titanium(IV) selenide in #60, under biaxial strain of -0.8% in the (001) plane; GGA-PBEsol; lowest optical phonon at the zone centre (negative if imaginary) 66.55 cm⁻¹
Sc2N in P63mc; GGA-PBEsol; lowest optical phonon at the zone centre (negative if imaginary) 55.07 cm⁻¹
gallium monotelluride in #166, +1.5% axial strain in the [11-20] direction; rVV10; lowest optical phonon at the zone centre (negative if imaginary) 43.91 cm⁻¹
Mg2NiCu in #225; PET-OMat-S (machine-learned potential); lowest optical phonon at the zone centre (negative if imaginary) 111.5 cm⁻¹
Sn3SeS5 in #156; HSE06+D3(BJ); lowest optical phonon at the zone centre (negative if imaginary) 26.49 cm⁻¹
Hf8CuRuRh2 in #139; PET-MAD-S 1.6 (machine-learned potential); lowest optical phonon at the zone centre (negative if imaginary) 58.84 cm⁻¹
Ti4GeC2S in P-6m2; GGA-PBEsol; lowest optical phonon at the zone centre (negative if imaginary) 110.2 cm⁻¹; resistivity from phonons at 300 K (in the basal plane) 24.43 μΩ cm; electron-phonon coupling constant λ 0.317; electrons' mean free path at 300 K 7.631 nm
BaZnSi2N4 in #82; GGA-PBEsol (remark: doubtful: two programs disagree under PBEsol); lowest optical phonon at the zone centre (negative if imaginary) -66.65 cm⁻¹